Compound; Symmetry; Case; Method; Remark; ΔE vs. FM start [meV per Mn atom]
MgMn2Hg2Te5; Cm; spins alternating (010) planes; AM05; doubtful: it includes the strain energy of another functional's geometry; -52.07
manganese germanide Mn2Ge; No. 194; no spin; HSE12s; doubtful: it includes the strain energy of another functional's geometry; 2951
Pd-Mn compound Pd8Mn; No. 139; no spin; r2SCAN; doubtful: it includes the strain energy of another functional's geometry; 2943
CdMnSSe; No. 25; no spin; r2SCAN; doubtful: it includes the strain energy of another functional's geometry; 2353
Mg2MnIBr5; No. 8; no spin; rVV10; -; 2075